Computed values

the (01-12) rhombohedral Sb3Te2 surface [R-3m, rhombohedral] was studied in r2SCAN+rVV10, where its work function equals 4.29 eV. Within r2SCAN, the (110) cubic ReV3 surface [Fm-3m, cubic] is found to have a work function of 4.83 eV. Within r2SCAN, the (110) CsCl-type PtSc surface is found to have a work function of 3.65 eV. the (100) cubic In5ZnO8 surface [F-43m, cubic] was studied in r2SCAN, where its work function equals 3.75 eV. Within r2SCAN, the (210) tetragonal Nb2TaB2 surface [P4/mbm, tetragonal] is found to have a work function of 4.45 eV. Within r2SCAN, the (70-71) surface of V6Mo [R-3] is found to have a work function of 3.97 eV. the (331) Heusler SnTiFe2 surface [Fm-3m, cubic] was studied in r2SCAN, where its work function equals 4.09 eV. Within r2SCAN, the (100) surface of Ba4GaO [P21/m] is found to have a work function of 2.52 eV. the (10-12) hexagonal Zr5Sb3O surface [P63/mcm, hexagonal] was studied in PBEsol, where its work function equals 3.68 eV. Within r2SCAN, the (011) surface of Hf3PtN [Cmcm] is found to have a work function of 3.73 eV. Within LDA, the (111) monoclinic FeNdGe2 surface [P21/m, monoclinic] (treated as non-magnetic) is found to have a work function of 4.25 eV. the (110) full-Heusler Pd2MgSb surface was studied in r2SCAN, where its work function equals 4.29 eV. Within PBEsol, the (101) orthorhombic Cr2V3B6 surface [Cmmm, orthorhombic] (treated as non-magnetic) is found to have a work function of 4.85 eV. the (012) orthorhombic nickel monosilicide surface [Pnma, orthorhombic] (treated as non-magnetic) was studied in PBEsol, where its work function equals 4.69 eV. In experiments on NiSi (Pnma), the work function is 4.84 eV. Within PBEsol, the (111) tetragonal CoFe4Ge surface [P4/mmm, tetragonal] is found to have a work function of 4.64 eV. the (110) cubic In2Co21B6 surface [Fm-3m, cubic] was studied in r2SCAN, where its work function equals 4.43 eV. Within r2SCAN, the (10-10) surface of NaSc2S3 [P63/mmc] is found to have a work function of 2.80 eV. the (112) tetragonal TcMo7 surface [P4/mmm, tetragonal] was studied in r2SCAN, where its work function equals 4.57 eV. Within r2SCAN, the (331) cubic Os6Pa2B surface [Fm-3m, cubic] is found to have a work function of 4.20 eV. The (001) surface of Nb4Cr2Si5 [Ibam] (no spin) was studied in PBEsol, where its work function equals 4.19 eV. the (11-21) trigonal tantalum hemicarbide surface [P-31m, trigonal] was studied in r2SCAN, where its work function equals 4.51 eV. the (110) orthorhombic AlCo3Mn2 surface [Cmmm, orthorhombic] was studied in r2SCAN, where its work function equals 4.32 eV. Within r2SCAN, the (110) monoclinic Mo3Y2Si4 surface [P21/c, monoclinic] is found to have a work function of 2.81 eV. Within r2SCAN, the (0001) hexagonal Ru3Co surface [P63/mmc, hexagonal] is found to have a work function of 4.99 eV. the (100) orthorhombic Al5Cu3Sc2 surface [Cmc21, orthorhombic] was studied in r2SCAN, where its work function equals 4.39 eV. the (130) orthorhombic InZr4C2 surface [Cmcm, orthorhombic] was studied in r2SCAN, where its work function equals 3.67 eV. the (105) tetragonal Fe2SmGe2 surface [I4/mmm, tetragonal] was studied in r2SCAN, where its work function equals 3.71 eV. the (112) tetragonal ZnNb4Si surface [P4/mcc, tetragonal] was studied in r2SCAN, where its work function equals 4.09 eV. Within r2SCAN+rVV10, the (211) B2 AuSc surface is found to have a work function of 3.57 eV. Within r2SCAN+rVV10, the (151) orthorhombic Sn6TlCo2La3 surface [Cmmm, orthorhombic] is found to have a work function of 3.78 eV. the (301) tetragonal Au4Fe surface [I4/m, tetragonal] was studied in r2SCAN, where its work function equals 4.74 eV. Within r2SCAN, the (11-1) monoclinic Ag2RuSc8 surface [C2/m, monoclinic] is found to have a work function of 2.87 eV.